We ran PBEsol+D3 on a nanosheet of ordered InSe0.5S0.5 (uniaxial ΔL/L_0 = +2% along the in-plane direction orthogonal to a shortest lattice vector) and found that its conduction-band effective mass is 0.20 m_0.

We ran mBJ on HfZrN2O (space group Cm) (+1.5% biaxial strain in the (010) plane) and found that its conduction-band effective mass is 2.27 m_0.

We ran PBEsol+D3(BJ) on Mg5ZnO6 (space group Cmmm) (at 8 GPa) and found that its conduction-band effective mass is 0.33 m_0.

We ran LAK on bismuth thiophosphate (space group Cmcm) and found that its conduction-band effective mass is 0.69 m_0.